Computed values

amorphous InGaZnO4, O atom (bonded to 4 Zn; 3.52 Å from the defect) at interstitial H (charge +1; as a hydroxyl; nearest metals Zn at 2.3 Å, Ga at 2.4 Å, Zn at 2.8 Å, In at 3.0 Å and Ga at 3.1 Å) by LAK on r2SCAN geometries (remark: such values missed their lab check; a learned potential made the glass; the structure isn't a minimum in HSE06; includes a lasting rearrangement of the glass) -> ¹⁷O quadrupolar coupling constant C_Q 2.96 MHz